Q: What does transition-state theory on rev-vdW-DF2//r2SCAN+rVV10 give for the reaction O-[C6H11]* + Hf(NMe2)4 → O-Hf(NMe2)3* + [C6H11]NMe2 (Hf(NMe2)4 = tetrakis(dimethylamido)hafnium) at a full inhibitor layer of 3-hexyne (bound by hexyne + H* → C6H11*; 2.8 per nm²), less one molecule per cell, on Cu2O(100) with 5.6 bridging OH per nm² (a model of copper's native oxide) (1.43 nm² cell, gas at 10 Pa) (remark: not checked against measurements; an unconfirmed saddle; with estimated vibrations)?
A: The log10 of the rate constant of the reaction from the adsorbed state in s⁻¹ (250 °C) is -7.8.

Q: What does transition-state theory on rev-vdW-DF2//r2SCAN+rVV10 give for the reaction Hf(NMe2)4 → Hf(NMe2)3* + NMe2* (Hf(NMe2)4 = tetrakis(dimethylamido)hafnium) at a full inhibitor layer of ethanethiol (bound by EtSH → C2H5S* + ½ H2; 6.1 per nm²) on clean W(110) (cell footprint 1.48 nm², gas pressure set to 10 Pa) (remark: not checked against measurements; from a constrained structure, not a true saddle; the inhibitors move aside, over an unknown barrier; with estimated vibrations)?
A: The log10 of the rate constant of the reaction from the adsorbed state in s⁻¹ (250 °C) is -29.9.

Q: What does transition-state theory on rev-vdW-DF2//r2SCAN+rVV10 give for the reaction Ru(PhEt)(Et-chd) → Ru(PhEt)* + Et-chd* (Ru(PhEt)(Et-chd) = (1-ethyl-1,4-cyclohexadiene)(ethylbenzene)ruthenium) at a full inhibitor layer of acetic acid (bound by AcOH → C2H3O2* + ½ H2; 7.6 per nm²) on clean Ru(0001) (cell footprint 1.57 nm², gas pressure set to 10 Pa) (remark: not checked against measurements; a structure isn't fully relaxed; a surface atom is drawn up, over an unknown barrier; from a constrained structure, not a true saddle; its electronic state is in doubt; with estimated vibrations)?
A: The log10 of the rate constant of the reaction from the adsorbed state in s⁻¹ (250 °C) is -46.5.

Q: What does transition-state theory on optB88-vdW//r2SCAN+rVV10 give for the reaction AcOH → OAc* + H* (by O-H scission, opening one of the surface's Si-O bonds; AcOH = acetic acid) on amorphous SiO₂ with 4.1 OH/nm² (cell footprint 1.45 nm², gas pressure set to 10 Pa) (remark: r2SCAN+rVV10 missed its lab check on sticking probabilities; a lower path may exist; one patch of a glass that a learned potential made; the slab has a lower form; with estimated vibrations)?
A: The log10 of the rate constant of the reaction from the adsorbed state in s⁻¹ (250 °C) is -1.8.

Task: estimate the transition-state theory on rev-vdW-DF2//r2SCAN+rVV10 result for the reaction hexyne → C6H10* (in which its C bonds to the surface's O; hexyne = 3-hexyne) on Mo native oxide, modeled as a-MoO₃ with 4.1 OH/nm² (cell footprint 1.46 nm², gas pressure set to 10 Pa) (remark: this method missed its lab check on sticking probabilities; one patch of a glass that a learned potential made; the path was followed in a higher electronic state; with estimated vibrations).
Answer: log10 of the rate constant of the reaction from the adsorbed state in s⁻¹ (250 °C) 3.0

Q: What does transition-state theory on rev-vdW-DF2//r2SCAN+rVV10 give for the reaction Ru(tmm)(CO)3 → Ru(tmm)(CO)2* + CO* (Ru(tmm)(CO)3 = tricarbonyl(trimethylenemethane)ruthenium) at a full inhibitor layer of thiophene (bound by thiophene → C4H3S* + ½ H2; 3.9 per nm²) on bare TiN(100) (1.78 nm² cell, gas at 10 Pa) (remark: not checked against measurements; from a constrained structure, not a true saddle; its electronic state is in doubt; the top may be a constrained point on the way into the layer; with estimated vibrations)?
A: The log10 of the rate constant of the reaction from the adsorbed state in s⁻¹ (250 °C) is -5.3.

Q: What does transition-state theory on ωB97M-V//r2SCAN+rVV10 give for the reaction O-H* + Ru(tmm)(CO)3 → O-Ru(CO)3(tmm·H)* (Ru(tmm)(CO)3 = tricarbonyl(trimethylenemethane)ruthenium) at a full inhibitor layer of butylphosphonic acid (bound by BuPO3H2 + OH* → PC4H10O3* + H2O; 4.5 per nm²) on hydroxylated monoclinic ZrO2(-111), with 4.5 bridging OH per nm² (1.33 nm² cell, gas at 10 Pa) (remark: not checked against measurements; a structure isn't fully relaxed; from a constrained structure, not a true saddle; other bonds change too; the reference layer relaxed to a lower form; with estimated vibrations)?
A: The log10 of the rate constant of the reaction from the adsorbed state in s⁻¹ (250 °C) is -59.5.

Task: estimate the transition-state theory on rev-vdW-DF2//r2SCAN+rVV10 result for the reaction HfCp(NMe2)3 → C11H22HfN3* + H* (by C-H scission; HfCp(NMe2)3 = (cyclopentadienyl)tris(dimethylamido)hafnium) at a full inhibitor layer of butylamine (bound by BuNH2 → C4H10N* + ½ H2; 6.1 per nm²) on clean Cu(111) (cell footprint 1.48 nm², gas pressure set to 10 Pa) (remark: not checked against measurements; a surface atom is drawn up, over an unknown barrier; from a constrained structure, not a true saddle; with estimated vibrations).
Answer: log10 of the rate constant of the reaction from the adsorbed state in s⁻¹ (250 °C) -27.1

Task: estimate the transition-state theory on rev-vdW-DF2//r2SCAN+rVV10 result for the reaction MoO2Cl2 → MoOCl2(H)* + O* (in which the surface's Si-Si bond parts, with what it took from the surface in brackets) on Si(100)-(2×1):OH,H (one pair per dimer, OH confined to one side of the dimer row) (cell footprint 1.18 nm², gas pressure set to 10 Pa) (remark: this method missed its lab check on sticking probabilities; with estimated vibrations).
Answer: log10 of the rate constant of the reaction from the adsorbed state in s⁻¹ (250 °C) 1.8

Task: estimate the transition-state theory on optB88-vdW//r2SCAN+rVV10 result for the reaction N-H* + MoCp2H2 → N-MoH2(C5H5)* + CpH (MoCp2H2 = bis(cyclopentadienyl)dihydridomolybdenum) at a full inhibitor layer of acetylacetone (enol) (bound by Hacac + NH2* → C5H7O2* + NH3; 3.4 per nm²) on amorphous Si₃N₄ surface with 4.3 NH₂ nm⁻² and 4.3 NH nm⁻² (cell footprint 1.16 nm², gas pressure set to 10 Pa) (remark: not checked against measurements; a structure isn't fully relaxed; from a constrained structure, not a true saddle; its edge-sharing tetrahedra may be unusually reactive; one patch of a glass that a learned potential made; the slab has a lower form; with estimated vibrations).
Answer: log10 of the rate constant of the reaction from the adsorbed state in s⁻¹ (250 °C) -62.5

Task: estimate the transition-state theory on optB88-vdW//r2SCAN+rVV10 result for the reaction O-H* + HfCp(NMe2)3 → O-Hf(NMe2)3* + CpH (HfCp(NMe2)3 = (cyclopentadienyl)tris(dimethylamido)hafnium) on amorphous HfO₂ with 6.7 OH/nm² (cell footprint 1.19 nm², gas pressure set to 10 Pa) (remark: r2SCAN+rVV10 missed its lab check on sticking probabilities; a higher saddle may lie on the way; crowded by its periodic images; includes a rearrangement of the surface; one patch of a glass that a learned potential made; other bonds change too; with estimated vibrations).
Answer: log10 of the rate constant of the reaction from the adsorbed state in s⁻¹ (250 °C) 3.5

Task: estimate the transition-state theory on HSE06-D3(BJ)//r2SCAN+rVV10 result for the reaction MoCl5 → MoCl4* + Cl* at a full inhibitor layer of acetic acid (bound by AcOH + OH* → C2H3O2* + H2O; 3.9 per nm²) on amorphous Ta2O5 with 4.7 OH per nm² (1.27 nm² cell, gas at 10 Pa) (remark: not checked against measurements; a lower path may exist; from a constrained structure, not a true saddle; one patch of a glass that a learned potential made; the reference layer relaxed to a lower form; the slab has a lower form; the top may be a constrained point on the way into the layer; with estimated vibrations).
Answer: log10 of the rate constant of the reaction from the adsorbed state in s⁻¹ (400 °C) 2.3

Q: What does transition-state theory on optB88-vdW//r2SCAN+rVV10 give for the reaction MoCl5 → MoCl4* + Cl* at a full inhibitor layer of 1-octanethiol (bound by OctSH + OH* → C8H17S* + H2O; 4.5 per nm²), less one molecule per cell, on amorphous Al₂O₃ with 7.2 OH/nm² (cell footprint 1.11 nm², gas pressure set to 10 Pa) (remark: not checked against measurements; from a constrained structure, not a true saddle; one patch of a glass that a learned potential made; the slab has a lower form; with estimated vibrations)?
A: The log10 of the rate constant of the reaction from the adsorbed state in s⁻¹ (400 °C) is 1.9.

Task: estimate the transition-state theory on rev-vdW-DF2//r2SCAN+rVV10 result for the reaction MoCp2H2 → C10H11Mo* + H* (by C-H scission; MoCp2H2 = bis(cyclopentadienyl)dihydridomolybdenum) on clean Co(0001) (cell footprint 0.84 nm², gas pressure set to 10 Pa) (remark: this method missed its lab check on sticking probabilities; a higher saddle may lie on the way; crowded by its periodic images; the adsorbed molecule has a nearly broken bond; with estimated vibrations).
Answer: log10 of the rate constant of the reaction from the adsorbed state in s⁻¹ (250 °C) 9.4

Task: estimate the transition-state theory on rev-vdW-DF2//r2SCAN+rVV10 result for the reaction Ru(tmm)(CO)3 → C7H5O3Ru* + H* (by C-H scission, and then H2O leaves to the gas; Ru(tmm)(CO)3 = tricarbonyl(trimethylenemethane)ruthenium) at a full inhibitor layer of acetic acid (bound by AcOH + OH* → C2H3O2* + H2O; 5.7 per nm²), less one molecule per cell, on (0001) surface of wurtzite CoO bearing 5.7 bridging OH groups per square nanometre, representing cobalt native oxide (cell footprint 1.40 nm², gas pressure set to 10 Pa) (remark: not checked against measurements; from a constrained structure, not a true saddle; the highest top is that of the by-product's leaving; the true top may be higher; this method nearly closes the oxide's gap; with estimated vibrations).
Answer: log10 of the rate constant of the reaction from the adsorbed state in s⁻¹ (250 °C) -4.7

Task: estimate the transition-state theory on optB88-vdW//r2SCAN+rVV10 result for the reaction Ru(tmm)(CO)3 → Ru(tmm)(CO)2* + CO* (Ru(tmm)(CO)3 = tricarbonyl(trimethylenemethane)ruthenium) on clean Mo(110) (cell footprint 1.12 nm², gas pressure set to 10 Pa) (remark: r2SCAN+rVV10 missed its lab check on sticking probabilities; a lower path may exist; the adsorbed molecule has a nearly broken bond).
Answer: log10 of the rate constant of the reaction from the adsorbed state in s⁻¹ (250 °C) 9.9